DFT results

## MgZn4SSe4 (R3m)
PBEsol results
remark: without LO-TO splitting
highest zone-center phonon: 334 cm-1

## PbZnSn2Se4 (lead zinc tin selenide) (Pmmm)
PBEsol results
remark: without LO-TO splitting
highest zone-center phonon: 153 cm-1

## Sc5InN6 (scandium indium nitride) (P2/m)
MACE-MPA-0 (machine-learned potential) results
remark: without LO-TO splitting
highest zone-center phonon: 626 cm-1

## ordered Sn0.5Si0.5O2 (I-4), +4.5% biaxial strain parallel to (001)
r²SCAN results
remark: without LO-TO splitting
highest zone-center phonon: 982 cm-1

## intermetallic Ba2AuIn3 (Cm)
r²SCAN results
remark: without LO-TO splitting
highest zone-center phonon: 140 cm-1

## GaAsS3Se (P1)
r²SCAN results
remark: without LO-TO splitting
highest zone-center phonon: 399 cm-1

## intermetallic MgLaPt2Al2 (P-3m1)
MACE-MPA-0 (machine-learned potential) results
remark: without LO-TO splitting
highest zone-center phonon: 309 cm-1

## AgAlSe2 (silver aluminum selenide) (P3m1), same cell size and shape as AgAlS2
r²SCAN results
remark: without LO-TO splitting
highest zone-center phonon: 428 cm-1